Calculations on Al4Sb3As (space group P-43m) with revPBE yield an electron effective mass of 0.17 electron masses.
Calculations on Sc4In2GaAlN8 (space group Cm) with WC (remark: doubtful) yield an electron effective mass of 0.41 electron masses.
Calculations on MgPbSeTe (space group R3m) with GLLB-SC (remark: doubtful) yield an electron effective mass of 0.26 electron masses.
With r2SCAN, we obtain for In4Al3GaO12 (space group R3) an electron effective mass of 0.27 electron masses.